Simulation summary

crystal & theory & remark & minimum energy thermochemically required for the reaction at 0 K [eV] \\
\hline
the gas-phase ion-pair formation e⁻ + GaMeF → GaMe⁺ + F⁻ + e⁻ & PBE0-D3(BJ)//ωB97X-D3(BJ) & not checked against measurements & 8.51 \\
CHClI⁻ + I dissociation channel of electron attachment to an isolated CHClI2 molecule & r2SCAN-D4//ωB97X-D3(BJ) & not checked against measurements & 0.17 \\
gas-phase DI channel e⁻ + SiFCl → 2e⁻ + SiF⁺ + Cl & B2GP-PLYP-D3(BJ)//ωB97X-D3(BJ) & not checked against measurements & 11.91 \\
process AsHF2(g) + e⁻ → AsF2(g) + H⁺(g) + 2e⁻ & r2SCAN-D4//ωB97X-D3(BJ) & not checked against measurements & 16.37 \\
gas-phase dissociative electron attachment e⁻ + SH(NMe2) → SH + NMe2⁻ & CCSD(T)//ωB97X-D3(BJ) & not checked against measurements & 2.01 \\
ZrI⁻ + Cl dissociation channel of electron attachment to an isolated ZrClI molecule & B2GP-PLYP-D3(BJ)//ωB97X-D3(BJ) & not checked against measurements; spin-contaminated & 4.21 \\
gas-phase DI channel e⁻ + WBr4 → 2e⁻ + WBr3⁺ + Br & r2SCAN-D4//ωB97X-D3(BJ) & not checked against measurements; a ground state's spin is unsure & 11.28 \\
dissociative ionization channel e⁻ + InOCl → InO⁺ + Cl + 2e⁻ (gas phase, cation as an ion–neutral complex) & r2SCAN-D4//ωB97X-D3(BJ) & not checked against measurements & 12.45 \\
the gas-phase dissociative ionization e⁻ + CrO2Br → CrOBr + O⁺ + 2 e⁻ & B2GP-PLYP-D3(BJ)//ωB97X-D3(BJ) & not checked against measurements; spin-contaminated & 19.39 \\
gas-phase reaction e + W(CO)(NO) → CO⁺ + W(NO) + 2e & ωB97M-V//ωB97X-D3(BJ) & not checked against measurements; a ground state's spin is unsure; spin-contaminated & 15.65 \\
gas-phase dissociative ionization e⁻ + AuMe3(PMe3) → AuMe2(PMe3)⁺ + CH3 + 2 e⁻ & r2SCAN-D4//ωB97X-D3(BJ) & not checked against measurements & 8.09 \\
the gas-phase ion-pair formation e⁻ + YMe2 → YMe⁺ + CH3⁻ + e⁻ & PBE0-D3(BJ)//ωB97X-D3(BJ) & not checked against measurements & 8.57 \\